Simulation summary

Compound  Space group  Functional  Result
CsIrTe2  P63/mmc  DFT (r2SCAN)  ρ 7.787 g/cm³; mean nearest-neighbor separation 2.969 Å; unit-cell edge length a 4.157 Å; unit-cell edge length c 16.54 Å; average distance from the Te site to its 3 nearest neighbors 2.712 Å
Zn$_{4}$As$_{2}$IBr  I$\bar{4}$  DFT (r2SCAN)  ρ 4.907 g/cm³; mean nearest-neighbor separation 2.478 Å; unit-cell edge length a 5.930 Å; unit-cell edge length c 11.90 Å; average nearest-neighbor distance around Br (CN = 4) 2.782 Å; average nearest-neighbor distance around I (CN = 4) 2.843 Å
Ti$_{2}$Nb$_{2}$VFe  C2/m  DFT (r2SCAN)  ρ 6.714 g/cm³; mean nearest-neighbor separation 2.596 Å; unit-cell edge length a 8.295 Å; unit-cell edge length b 5.453 Å; unit-cell edge length c 4.939 Å; interaxial angle β in the conventional cell 120.7 degrees
Ag$_{2}$AuAsSe$_{4}$  I$\bar{4}$  DFT (r2SCAN)  ρ 6.424 g/cm³; mean nearest-neighbor separation 2.481 Å; unit-cell edge length a 5.991 Å; unit-cell edge length c 11.57 Å; average distance from the Au site to its 4 nearest neighbors 2.577 Å
Al$_{5}$AsSb$_{4}$  I$\bar{4}$m2  DFT (r2SCAN)  ρ 4.114 g/cm³; mean nearest-neighbor separation 2.622 Å; unit-cell edge length a 4.305 Å; average distance from the Al site to its 4 nearest neighbors 2.635 Å
titanium(II) selenide  P$\bar{6}$m2  DFT (r2SCAN)  ρ 6.158 g/cm³; mean nearest-neighbor separation 2.598 Å; unit-cell edge length a 3.419 Å; unit-cell edge length c 3.379 Å; average distance from the Se site to its 6 nearest neighbors 2.598 Å
trigonal K1 O6 Rb3 S1 Se1  P3m1  DFT (r2SCAN)  ρ 3.458 g/cm³; mean nearest-neighbor separation 2.056 Å; unit-cell edge length a 6.161 Å; unit-cell edge length c 7.342 Å; average nearest-neighbor distance around K (CN = 6) 2.650 Å; average nearest-neighbor distance around Rb (CN = 6) 3.060 Å
CdAlSbSe  R3m  hybrid DFT (HSE06)  ρ 4.862 g/cm³; mean nearest-neighbor separation 2.555 Å; unit-cell edge length a 4.352 Å; unit-cell edge length c 21.25 Å; average distance from the Al site to its 4 nearest neighbors 2.600 Å
Zr$_{4}$MoPd  P4/mmm  DFT (r2SCAN)  ρ 7.903 g/cm³; mean nearest-neighbor separation 2.888 Å; unit-cell edge length a 3.382 Å; unit-cell edge length c 10.42 Å; average distance from the Zr site to its 14 nearest neighbors 3.165 Å
Ba$_{2}$WO$_{5}$  C2/c  DFT (PBEsol)  ρ 6.956 g/cm³; mean nearest-neighbor separation 2.082 Å; unit-cell edge length a 11.69 Å; unit-cell edge length b 5.942 Å; unit-cell edge length c 7.857 Å; interaxial angle β in the conventional cell 109.6 degrees
Nb$_{2}$H  C222  DFT (r2SCAN)  ρ 7.923 g/cm³; mean nearest-neighbor separation 1.943 Å; unit-cell edge length a 3.396 Å; unit-cell edge length b 4.821 Å; unit-cell edge length c 4.784 Å; average distance from the Nb site to its 2 nearest neighbors 1.943 Å
YNiCdSi$_{2}$  I$\bar{4}$m2  DFT (r2SCAN)  ρ 6.105 g/cm³; mean nearest-neighbor separation 2.543 Å; unit-cell edge length a 4.039 Å; unit-cell edge length c 10.54 Å; average distance from the Cd site to its 4 nearest neighbors 2.503 Å